First-principles data

compound, symmetry, theory, remark, result
SrScAu, P4/nmm, r2SCAN, -, "ħω_p (intraband, unscreened) 2.61 eV; minimum unscreened ħω_p over polarizations 1.68 eV; lowest plasmon energy 10.91 eV; plasmonic FOM (−Re ε/Im ε) at 633 nm 0.10; solar absorptance at zero transmittance 50 %; VLT (10 nm film) 39 %"
LaRuSn₂, P2₁/m, r2SCAN, -, ħω_p 3.04 eV; root mean square (RMS) electron velocity on the Fermi surface 5.19 ×10⁵ m/s; electrical resistivity times electron MFP 28.4 ×10⁻¹⁶ Ω m²; smallest principal plasma frequency 2.35 eV; ħω_p (max) 3.41 eV; best-axis ρλ 22.8 ×10⁻¹⁶ Ω m²
PdScSr, P4/nmm, r2SCAN, -, CIE 1976 lightness 78; a* 3; yellowness (b*) 16; metric chroma C*ab 16
Cl₄ScTl, P2/c, r²SCAN+rVV10 shifted to the HSE06 gap, -, "589 nm refractive index for polarization 40° off the c-axis 1.88; n (E ∥ b, λ = 589 nm) 1.96; refractive index at 589 nm in a direction 34° from the a axis 1.96"
CGa₄N₃Ti₈, P-3m1, r2SCAN, -, elastic constant C11 321 GPa; elastic constant C12 73.4 GPa; elastic constant C13 102 GPa; elastic constant C33 298 GPa; elastic constant C44 128 GPa; elastic constant C14 0.8 GPa
Ge₂SeY₃, Immm, r2SCAN, -, density of states at the Fermi energy 0.42 per eV per atom
MnO₆Sr₂Ti, Pm-3m, HSE06, -, maximum absolute local magnetic moment on Mn (atomic-sphere integration) 2.59 μ_B
Cd₃Er, Cmcm, r2SCAN, -, density of states at the Fermi energy 0.41 per eV per atom
C₁₂Ca, P6/mmm, r²SCAN+rVV10, -, C 2p electron count per atom (filled states) 2.9; centroid of the occupied C 2p PDOS (EF = 0) -7.82 eV
nickel trialuminide, Cmcm, r2SCAN, -, λ_dip (reflectance) 510 nm; reflectance at the dip 58 %
Y3Pd3Zn8, Immm, r2SCAN, -, 450 nm reflectance 59 %; 550 nm reflectance 63 %; 633 nm reflectance 66 %; 650 nm reflectance 67 %
Ni₃SrZn₉, C2/m, r2SCAN, -, ΔEf -0.21 eV atom⁻¹
C₂In₂Ta₃Ti, P3m1, r2SCAN, -, Ti 3d electron count per atom (filled states) 2.8; centroid of the occupied Ti 3d PDOS (EF = 0) -2.64 eV; Ta 5d electron count per atom (filled states) 3.9; centroid of the occupied Ta 5d PDOS (EF = 0) -3.47 eV; In 5s electron count per atom (filled states) 1.1; centroid of the occupied In 5s PDOS (EF = 0) -6.24 eV
quadruple perovskite Cu₃Fe₄O₁₂Pr, -, r²SCAN+U, -, O 2p electron count per atom (filled states) 5.0; mean energy of the filled oxygen 2p states measured from the valence band edge -2.89 eV
Sr3Au6Sn2Si, P-3m1, r2SCAN, -, N_4d(EF) of Sr in states/(eV·Sr atom) 0.39; N_5d(EF) of Au in states/(eV·Au atom) 0.058; N_5s(EF) of Sn in states/(eV·Sn atom) 0.031; N_5p(EF) of Sn in states/(eV·Sn atom) 0.44; N_3p(EF) of Si in states/(eV·Si atom) 0.31
Au₅Ba₇, C2/m, r2SCAN, -, mean atoms-in-molecules (AIM) basin volume for Ba 35.2 Å^3; mean atoms-in-molecules (AIM) basin volume for Au 48.5 Å^3
Tl2TeSe3, C2/c, r²SCAN+rVV10, -, density of states at the Fermi energy 0.029 per eV per atom
zinc hexafluorogermanate, P-31c, r2SCAN, -, dNN(Ge–F) 1.80 Å; dNN(Zn–F) 2.03 Å
La₂MgNi₃Sn₄, P-4m2, r2SCAN, -, real relative permittivity (n² − k²) at 633 nm 3.1; ε″(633 nm) 15
Ir₂MgSc, Fm-3m, r2SCAN, -, λ_dip (reflectance) 540 nm; reflectance at the dip 45 %
Au₄CuMgZn₂, R-3m, r2SCAN, -, imaginary part of the interband dielectric function at 0.5 eV 81; imaginary part of the interband dielectric function at 0.75 eV 42; imaginary part of the interband dielectric function at 1 eV 20; imaginary part of the interband dielectric function at 1.25 eV 14; imaginary part of the interband dielectric function at 1.5 eV 12; imaginary part of the interband dielectric function at 2 eV 7.9
Rb3CuHg2F9, C2/m, r2SCAN, -, me* 1.50 mₑ
NiPd6Pt, P4/mmm, r2SCAN, -, ρλ along the worst axis 9.40 ×10⁻¹⁶ Ω m²; spin polarization P of the electric current 3 %
MgRh₈Y₃, R3m, r2SCAN, "metallic, and in good metals electrons carry most of the heat", B/G ratio 2.50; longitudinal speed of sound 5.33 km/s; shear wave velocity 2.72 km/s; average sound velocity 3.05 km/s; Debye temperature 351 K; minimum lattice thermal conductivity κ_min 0.90 W/(m·K)